First-principles data

With ωB97X-D3(BJ), we obtain for gaseous MoCl(OH) (name: chloro(hydroxo)molybdenum) a harmonic vibrational frequency of mode 1 of 6 (ascending order) of 103 cm-1, a harmonic vibrational frequency of mode 2 of 6 (ascending order) of 371 cm-1, a harmonic vibrational frequency of mode 3 of 6 (ascending order) of 396 cm-1, a harmonic vibrational frequency of mode 4 of 6 (ascending order) of 636 cm-1, a harmonic vibrational frequency of mode 5 of 6 (ascending order) of 690 cm-1 and a harmonic vibrational frequency of mode 6 of 6 (ascending order) of 3875 cm-1.